[r2SCAN+rVV10] CdI2-type SnSe₂: binding energy of the indirect exciton with the ions' screening = 0.0188 eV, binding energy of the lowest exciton with the ions' screening = 0.0188 eV, radius of the lowest exciton with the ions' screening = 23.9 Å, share by which the ions weaken the binding of the lowest exciton, be it direct or indirect = 55 %, phonon energy under which nine tenths of the ions' screening lies = 26 meV